Simulation summary

substrate-free Hf0.5Zr0.5O2 film 6 cation layers thick, cut parallel to the (001) plane of the monoclinic P21/c crystal, Hf and Zr in alternate planes, 2×1 cell, bare, doped with 1 La for Hf and 1 F for O per 53 Å² cell, dopants in the outermost cation layer at the face with the lower vacuum level before doping
functional: r²SCAN+rVV10
remark: not checked against measurements
La doping energy relative to hexagonal La2O3 and HF as reactants and monoclinic HfO2 and H2O as products: -2.873 eV per La
change in the vacuum-level step ΔE_vac due to doping (high-E_vac minus low-E_vac surface, labeled before doping): 0.93 eV